Simulation summary

* Tb₃AsSe₃ (Pm-3m): r2SCAN+rVV10 (remark: 4f moments left out) magnetization M 0.00 μB per atom
* BaPdC8 (Pmm2): r2SCAN+rVV10 magnetization M 0.00 μB per atom
* Ba₄Hf₃O₉F₂ (P4/nmm): r2SCAN+rVV10 magnetization M 0.00 μB per atom
* Ir₆BeGa₄Al (P4mm): r2SCAN magnetization M 0.00 μB per atom